| compound | case | theory | remark | energy of adsorption of the unreacted species (exothermic taken as negative) [eV] | energy of the separated products relative to the separated reactants [eV] | energy of the adsorbed products relative to the separated reactants, prior to desorption [eV] | desorption energy of the gas-phase product [eV] |
|---|---|---|---|---|---|---|---|
| (101) face of α-cristobalite (SiO₂) bearing 4.9 single silanols (≡Si–OH) per square nanometre | reaction O-Al(OH)(OiPr)* + H2O → O-Al(OH)2* + iPrOH (co-reactant's ligand exchange; following O-H* + AlMe2(OiPr) → O-AlMe(OiPr)* + CH4 and then O-AlMe(OiPr)* + H2O → O-Al(OH)(OiPr)* + CH4; the grafted Al is bonded to one O and one OH of the surface), 1.63 nm² cell | rev-vdW-DF2//r²SCAN+rVV10 | not checked against measurements | -0.98 | 0.16 | -0.76 | 0.92 |